First-principles data

[DFT (r2SCAN)] Fe3Ru deposited on a-Al2O3 (remark: a learned potential made the glass): vacuum work function of the separated metal slab = 4.29 eV, work of adhesion W_ad for rigid separation = 1.84 J/m²
[DFT (r2SCAN)] TcTi deposited on a-ZrO2 (remark: a learned potential made the glass): vacuum work function of the separated metal slab = 3.72 eV, work of adhesion W_ad for rigid separation = 3.62 J/m²
[DFT (r2SCAN)] AuHf on amorphous Al2O3 (remark: a learned potential made the glass): vacuum work function of the separated metal slab = 3.84 eV, work of adhesion W_ad for rigid separation = 2.37 J/m²
[DFT (r2SCAN)] CaPb deposited on a-Al2O3 (remark: a learned potential made the glass): vacuum work function of the separated metal slab = 2.65 eV, work of adhesion W_ad for rigid separation = 1.72 J/m²
[DFT (r2SCAN)] MoW on amorphous HfSiO4 (remark: a learned potential made the glass): vacuum work function of the separated metal slab = 3.97 eV, work of adhesion W_ad for rigid separation = 1.78 J/m²
[DFT (r2SCAN)] W3Ta on amorphous HfO2 (remark: a learned potential made the glass): vacuum work function of the separated metal slab = 4.06 eV, work of adhesion W_ad for rigid separation = 3.13 J/m²
[DFT (r2SCAN)] W3Ba deposited on a-Al2O3 (remark: a learned potential made the glass): vacuum work function of the separated metal slab = 2.36 eV, work of adhesion W_ad for rigid separation = 1.86 J/m²
[DFT (r2SCAN)] Os3Mn deposited on a-Al2O3 (remark: a learned potential made the glass): vacuum work function of the separated metal slab = 4.81 eV, work of adhesion W_ad for rigid separation = 1.61 J/m²